Computed values

CsH (Cmcm, #63) / r2SCAN+rVV10 / average Bader volume of Cs: 37.9 Å^3 / average Bader volume of H: 18.5 Å^3
SrHf4Se8 (R-3m) / r2SCAN+rVV10 / DOS at EF with SOC: 0.32 per eV per atom
Pt₉Pd₂Ir (P4/mmm, #123), 193Ir Mössbauer resonance / DFT (r2SCAN) / Ir Mössbauer shift δ (w.r.t. Ir metal): -0.68 mm/s
Fe₃MnSr₄O₁₂ (Im3̄m, #229) / r2SCAN+U (remark: metallic, and in good metals electrons carry most of the heat) / Pugh ratio (K/G): 1.55 / longitudinal speed of sound: 7.29 km/s / transverse speed of sound: 4.29 km/s / average acoustic velocity: 4.76 km/s / Debye temperature TD: 630 K / lower limit of lattice thermal conductivity: 1.7 W/(m K)
Pt₂PdLaSi₂ (P3̄m1, #164) / DFT (r2SCAN) / V/N: 18.1 Å³/atom
Zn₂AuRh (P4/mmm, #123) / DFT (r2SCAN) / electronic DOS at the Fermi energy: 0.17 per eV per atom
Ti12PtIn3 (P4/mmm) / DFT (r2SCAN) / Ti 3d projected DOS at the Fermi level (states/eV per Ti atom): 0.55 / Pt 5d projected DOS at the Fermi level (states/eV per Pt atom): 0.23 / In 5s projected DOS at the Fermi level (states/eV per In atom): 0.012 / In 5p projected DOS at the Fermi level (states/eV per In atom): 0.15
NaKB₁₂H₁₂ (P1, #1) / DFT (r2SCAN) / formation energy per atom: -0.38 eV per atom
GaCd₂Pt (P6₃/mmc, #194) / DFT (r2SCAN) / Pt 5d projected DOS at the Fermi level (states/eV per Pt atom): 0.12 / Cd 4d projected DOS at the Fermi level (states/eV per Cd atom): 0.006 / Ga 4s projected DOS at the Fermi level (states/eV per Ga atom): 0.059 / Ga 4p projected DOS at the Fermi level (states/eV per Ga atom): 0.35
In₂Pd₃Sc₂ (R3̄m, #166) / DFT (r2SCAN) / average Bader volume of Sc: 11.2 Å^3 / average Bader volume of Pd: 22.5 Å^3 / average Bader volume of In: 22.1 Å^3
Ni₉ScSb₂ (P4/mmm, #123) / DFT (r2SCAN) / second-order elastic constant C11: 278 GPa / second-order elastic constant C12: 123 GPa / second-order elastic constant C13: 140 GPa / second-order elastic constant C33: 255 GPa / second-order elastic constant C44: 102 GPa / second-order elastic constant C66: 85.8 GPa
PdAgLi₂F₆ (P1, #1) / DFT (r2SCAN) / magnetization M: 0.00 μB per atom
NiHfAs (Pnma, #62) / DFT (r2SCAN) / average imaginary part of the interband relative permittivity (800–2500 nm): 27
La₅C₂I₉ (P1̄, #2) / r2SCAN+rVV10 shifted to the HSE06 gap / refractive index at 589 nm in a direction 29° from the a axis: 2.55 / principal refractive index at 589 nm (axis inclined 37° to c): 2.71 / refractive index for 589 nm light polarised at an angle of 27° to the b-axis: 3.11
InCoY₂ (P4/mmm, #123) / DFT (r2SCAN) / average imaginary part of the interband relative permittivity (800–2500 nm): 18
Mg3MnN3 (Cmcm) / r2SCAN shifted to the HSE06 gap / refractive index along the a axis at 589 nm: 3.08 / refractive index n along [010] at λ = 589 nm: 2.75 / refractive index nc at 589 nm: 2.58
ZrHf₂ScAs₄ (P2/m, #10) / DFT (r2SCAN) / second-order elastic constant C11: 207 GPa / second-order elastic constant C12: 62.9 GPa / second-order elastic constant C13: 90.5 GPa / second-order elastic constant C22: 207 GPa / second-order elastic constant C23: 90.8 GPa / second-order elastic constant C33: 180 GPa
AlPd₂Hf₂Sb (I4̄2d, #122), 121Sb Mössbauer resonance / DFT (r2SCAN) / δ(Sb) relative to InSb: 2.26 mm/s / Mössbauer quadrupole coupling of antimony: -0.82 mm/s / principal component of the electric field gradient at the antimony site: 1.87 ×10²¹ V/m² / EFG asymmetry parameter η at the Sb site: 0.00
Bi₄Ba₃O (P2₁/c, #14) / hybrid DFT (HSE06) / theoretical direct gap Eg^dir: 0.20 eV / theoretical Eg^SOC: 0.11 eV / theoretical min. direct gap (incl. SOC): 0.12 eV
PtAgH₂Cl₈ (C2/m, #12) / r2SCAN+rVV10 / magnetization M: 0.00 μB per atom
TiNp₂Tl₃S₆ (C2/m, #12) / DFT (r2SCAN) / magnetization M: 0.75 μB per atom
Mn₃Pr₂Sb₄S₁₂ (P1̄, #2) / DFT (r2SCAN) / second-order elastic constant C11: 75.4 GPa / second-order elastic constant C12: 26.0 GPa / second-order elastic constant C13: 24.1 GPa / second-order elastic constant C22: 69.5 GPa / second-order elastic constant C23: 29.1 GPa / second-order elastic constant C33: 83.2 GPa
AlRhO4 (I41md) / DFT (r2SCAN) / nearest-neighbour Al–O distance: 1.86 Å / nearest-neighbour Rh–O distance: 1.92 Å
Zr8CO3 (C2/m) / DFT (r2SCAN) (remark: metallic, and in good metals electrons carry most of the heat) / Pugh ratio (K/G): 1.81 / longitudinal speed of sound: 6.47 km/s / transverse speed of sound: 3.65 km/s / average acoustic velocity: 4.06 km/s / Debye temperature TD: 476 K / lower limit of lattice thermal conductivity: 1.2 W/(m K)